First-principles data

r2SCAN+SOC run on Au₅Ag₆Sn [Immm], (001) surface, 18.4 Å slab (remark: doubtful) finished: density of states within about 0.2 eV of the Fermi level = 0.298 states/eV per atom
r2SCAN run on LaAu₂GaSn [P4/nmm] finished: density of states within about 0.2 eV of the Fermi level = 0.357 states/eV per atom